Simulation summary

Crystal, Symmetry, System, Theory, Remark, Result
BaUS3, Pnma, -, r2SCAN+rVV10, -, occupied S 3p band center relative to the valence band maximum -2.89 eV
NbMnGa, Imma, -, r2SCAN + spin-orbit coupling, -, MAE density 0.64 MJ/m³; magnetic anisotropy ΔE 0.18 meV per magnetic atom
orthorhombic Ba2O4Si, "Pnma, #62", "native Si interstitial, defect formation energy minimized over growth conditions", r2SCAN with HSE06 band edges, -, energy of defect formation with the Fermi level at the gap centre 3.46 eV
CaCu2F8, I422, holes, HSE06 + spin-orbit coupling, "The holes are so heavy that they may hop rather than move in bands, which the calculation assumes", S at carrier concentration 1e+20 cm⁻³ and T = 600 K 452 μV/K; S at carrier concentration 1e+21 cm⁻³ and T = 600 K 258 μV/K
chalcopyrite As2BeGe, -, Ge-site vacancy, HSE06, further charges may be stable, charge-state transition level (0/1+) referenced to the VBM 0.05 eV; charge-state transition level (0/1+) under the CBM 1.24 eV
FeNbO3F, P21/m, -, r2SCAN+U, -, root-mean-square displacement of Fe along one axis at 298 K 0.092 Å; root-mean-square displacement of Nb along one axis at 298 K 0.063 Å; root-mean-square displacement of O along one axis at 298 K 0.091 Å; root-mean-square displacement of F along one axis at 298 K 0.101 Å
BaAuSb, P63/mmc, -, r2SCAN + spin-orbit coupling, "The undoped crystal's own electrons and holes change the coefficient by 10 μV/K or more up to 10²⁰ per cm³ at 300 K, up to 10²⁰ at 600 K and up to 10²⁰ at 900 K, and the second set's often at heavier doping and lower temperature too. Those values, of which some even have their sign reversed, hang on the overlap, and on giving electrons and holes the same relaxation time. r2SCAN can close a real gap", undoped c-axis Seebeck coefficient at 600 K 20 μV/K; undoped c-axis Seebeck coefficient at 900 K -25 μV/K
AgCu2NbSe4, P-42m, Gd on Ag's site, r2SCAN+rVV10 with HSE06 band edges, 4f levels left out, charge-state transition level (1+/2+) referenced to the VBM 0.62 eV; charge-state transition level (1+/2+) under the CBM 1.40 eV; charge-state transition level (1-/0) under the CBM 0.05 eV
BaPtIn2Ge, I4mm, -, r2SCAN, -, EFG tensor eigenvalue V_zz for Pt -8.33 ×10²¹ V/m²; EFG asymmetry (Pt) 0.00
"amorphous O-Sn (33.3 at.% Sn, balance O)", -, "Ag in an interstitial position, mean of the individual site values", HSE06, this method missed its lab check; a learned potential made the glass; only 3 of 6 sites gave a value, "vertical trap level above the valence band edge for q = +3 → +2 2.01 eV; +3 → +2 charge transition level below the conduction band bottom, atoms fixed in the relaxed structure of charge state +3 0.25 eV"
C11H16Cl3N5Pd, "P-1, #2", "O replacing Cl, Wyckoff position 2i (0.05, 0.89, 0.79), chemical potentials set by the decomposition products", r2SCAN+rVV10 with HSE06 band edges, -, energy of formation for net charge 0 with the electron chemical potential at the VBM 0.21 eV
mercury zinc oxide (HgZn3O4), "Pmn21, #31", -, r2SCAN, -, EFG tensor eigenvalue V_zz for Hg 2.85 ×10²¹ V/m²; EFG asymmetry (Hg) 0.21; unsigned quadrupole coupling constant (QCC) of Hg 26.7 MHz; Hg NQR frequency ν_NQR (highest line) 13.4 MHz
cesium cadmium arsenide (CsCd4As3), "P4/mmm, #123", -, r2SCAN+rVV10 and r2SCAN, -, electron polaron effective mass 0.085 m_e; polaron effective mass m_p* (holes) 0.36 m_e
AsFe2Hf4P, "Pm, #6", -, r2SCAN, -, T_CW 215 K
Ca-Ag-Au-Zn compound CaAgAuZn2, "Imm2, #44", -, r2SCAN, -, EFG tensor eigenvalue V_zz for Au -20.1 ×10²¹ V/m²; EFG asymmetry (Au) 0.15; unsigned quadrupole coupling constant (QCC) of Au 265 MHz; Au NQR frequency ν_NQR (highest line) 133 MHz
B35 CoSn, -, -, r2SCAN, -, number of electrons in occupied 3d states per Co atom 8.0; occupied Co 3d band center relative to the Fermi level -2.16 eV; number of electrons in occupied 5s states per Sn atom 1.5; occupied Sn 5s band center relative to the Fermi level -8.11 eV; number of electrons in occupied 5p states per Sn atom 2.8; occupied Sn 5p band center relative to the Fermi level -3.92 eV
iron molybdenum nitride (FeMoN2), "P63/mmc, #194", -, r2SCAN, -, plasma energy 2.35 eV; Fermi velocity v_F (rms) 3.22 ×10⁵ m/s; ρ·λ 30.7 ×10⁻¹⁶ Ω m²; plasma frequency along the direction where it is lowest 0.68 eV; largest intraband plasma frequency 2.84 eV; electrical resistivity times electron mean free path (ρ·λ) for transport along the best axis 21.1 ×10⁻¹⁶ Ω m²
In2Te5(I), -, electrons as charge carriers, r2SCAN + spin-orbit coupling, "The undoped crystal's own electrons and holes change the coefficient by 10 μV/K or more up to 10¹⁸ per cm³ at 900 K, and the second set's often at heavier doping and lower temperature too. Those values hang on the gap, and on giving electrons and holes the same relaxation time. r2SCAN usually makes a gap too narrow. HSE06 gives these bands a gap of 1.22 eV", S at carrier concentration 1e+21 cm⁻³ and T = 300 K -19 μV/K
R-3m KLaO2(0001) on I4/mmm Bi2O2Se(101), -, -, r2SCAN+rVV10 with HSE06 band edges, this method missed its lab check, barrier height for electrons going from Bi2O2Se to KLaO2 3.16 eV
francium copper fluoride (Fr2Cu2F7), "C2/m, #12", -, r2SCAN shifted to the HSE06 gap, -, n(589 nm) 1.27
AuC2PSc4, "P-6m2, #187", -, r2SCAN, -, EFG tensor eigenvalue V_zz for Au 27.2 ×10²¹ V/m²; EFG asymmetry (Au) 0.00; unsigned quadrupole coupling constant (QCC) of Au 359 MHz; Au NQR frequency ν_NQR (highest line) 180 MHz
scandium manganese antimonide (Sc6MnSb2), "P-62m, #189", -, r2SCAN, -, Curie temperature 477 K; mean-field ordering temperature 654 K; T_CW 654 K; energy width of the spin-wave spectrum 170 meV
CaIrSi2, Cmcm, -, r2SCAN, -, unsigned quadrupole coupling constant (QCC) of Ir 339 MHz; Ir NQR frequency ν_NQR (highest line) 182 MHz
cubic PbS(100)/orthorhombic SiS2(010) heterojunction, -, -, r2SCAN+rVV10 with HSE06 band edges, this method missed its lab check, barrier height for electrons going from SiS2 to PbS -0.95 eV